Computed values

* monoclinic Pb$_{2}$SO$_{4}$F$_{2}$ (001) surface [C2/c], t$_{film}$ = 8.2 Å: HSE computed smallest direct gap 5.311 eV
* YPt$_{2}$In, film with its surfaces parallel to the (010) planes, thickness ≈ 9 Å, indices referred to the ordered cell, Cd substituted for the outermost In: HISS vacuum work function 4.12 eV
* rhombohedral Ca$_{2}$IrRh$_{3}$ [R$\bar{3}$m], neutral Ir vacancy defect (v$_{Ir}$), 24-atom supercell, referenced to the pure elements: r²SCAN-L (remark: doubtful: it includes the strain energy of another functional's geometry) ΔE$_{f}$ 1.46 eV
* monoclinic Ti$_{6}$VMoC$_{6}$N$_{2}$ [Pm]: GAM (remark: doubtful: it includes the strain energy of another functional's geometry) ΔE$_{mix}$ vs. R3m Ti$_{3}$MoC$_{3}$N and R3m Ti$_{3}$VC$_{3}$N 0.355 meV per atom
* trigonal Ca$_{3}$SeTe$_{2}$ [P$\bar{3}$m1]: GW (G0W0@r²SCAN) computed E$_{gap}$ 3.15 eV
* tetragonal Hf$_{4}$SiP (101) surface [P4/mcc], t$_{film}$ = 4.0 Å: GGA-PBEsol γ$_{surf}$ 2.22 J m⁻²
* tetragonal Y$_{2}$Pd$_{4}$Ga$_{3}$Ge [P$\bar{4}$m2]: HSEsol near-Fermi-level density of states (DOS, window half-width ≈ 0.4 eV) 0.390 states/eV per atom
* cubic LaScNi$_{4}$ [F$\bar{4}$3m], substitutional Ta on the Sc site (Ta$_{Sc}$), on 1 of 4 sublattice sites: GGA-PBEsol near-Fermi-level density of states (DOS, window half-width ≈ 0.4 eV) 0.806 states/eV per atom
* gamma′-TiCo$_{3}$: PBEsol+DMFT largest screened d-shell local moment in the paramagnetic phase 0.309 μ_B, maximum instantaneous local moment of a d shell 1.459 μ_B
* trigonal TaW$_{3}$Se$_{5}$Te$_{3}$ [P3m1], substitutional As on the Se site (As$_{Se}$) (site 1 of 5), on 1 of 15 sublattice sites: rev-vdW-DF2 near-Fermi-level density of states (DOS, window half-width ≈ 0.4 eV) 0.366 states/eV per atom
* Ta3Al [Cmcm]: PET-MAD-S 1.6 (machine-learned potential) heat of formation -0.15 eV/atom; vs measured: Ta3Al (phase not stated): formation enthalpy = -37.2 kJ/mol (298 K, Knudsen effusion mass spectrometry)
* tetragonal Ta$_{2}$NbGa$_{2}$ (100) surface [P4/mbm], t$_{film}$ = 10.3 Å: r²SCAN vacuum work function 4.40 eV
* monoclinic Pb$_{2}$SeO$_{4}$F$_{2}$ (001) surface [C2/c], t$_{film}$ = 8.3 Å: HSE γ$_{surf}$ 0.23 J m⁻²
* cubic La$_{3}$Se$_{4}$ [I$\bar{4}$3d]: HSE near-Fermi-level density of states (DOS, window half-width ≈ 0.4 eV) 0.583 states/eV per atom
* orthorhombic KCNSe (010) surface [Pbcm], t$_{film}$ = 10.0 Å: HSE06@PBE ionization potential 6.22 eV
* monoclinic CdSnAsSb [Cc], substitutional Zn on the Cd site (Zn$_{Cd}$), on 1 of 8 sublattice sites: HSE substitution energy E$_{sub}$ -0.09 eV
* rhombohedral Co$_{3}$NiAl$_{3}$ (11$\bar{2}$0) surface [R3m], t$_{film}$ = 5.3 Å: r²SCAN near-Fermi-level density of states (DOS, window half-width ≈ 0.2 eV) 0.574 states/eV per atom, spin polarization around the Fermi energy -39.19 %, highest spin moment of any atom 1.926 μ_B
* rhombohedral HgZn$_{4}$SeTe$_{4}$ (11$\bar{2}$0) surface [R3m], t$_{film}$ = 6.4 Å: HSE CBM depth below vacuum 3.48 eV
* Ca3Ag6Sn5Si [Fmm2]: GGA-PBEsol near-Fermi-level density of states (DOS, window half-width ≈ 0.4 eV) 0.342 states/eV per atom, ΔE$_{mix}$ vs. I4/mmm CaAg$_{2}$Si$_{2}$ and I4/mmm CaAg$_{2}$Sn$_{2}$ 8.715 meV per atom
* monoclinic Hf$_{3}$S$_{4}$Te$_{2}$ [C2/m], two-dimensional structure, 1-layer: SG4 (remark: doubtful: it includes the strain energy of another functional's geometry) heat of formation -1.28 eV/atom
* monoclinic Pd$_{5}$Ni [C2/m]: SevenNet-0 (machine-learned potential) VRH shear modulus G 48.79 GPa, aggregate Young's modulus Y (VRH) 134.3 GPa, Poisson's ratio ν$_{H}$ in the Hill approximation 0.376, longitudinal wave velocity of the polycrystalline aggregate 4.715 km/s, shear sound speed (polycrystalline) 2.100 km/s, Θ$_{D}$ (elastic) 287.5 K
* orthorhombic TaO$_{2}$I [Cmcm]: rev-vdW-DF2 effective mass of electrons 0.46 mₑ
* monoclinic N$_{2}$H$_{3}$I$_{3}$ [P2$_{1}$/m], neutral H vacancy defect (v$_{H}$) (site 1 of 2), 32-atom supercell, referenced to the pure elements: rVV10 ΔE$_{f}$ 2.12 eV
* tetragonal MgPt$_{2}$Al [I4/mmm]: r²SCAN+rVV10 (remark: doubtful: it includes the strain energy of another functional's geometry) heat of formation -1.00 eV/atom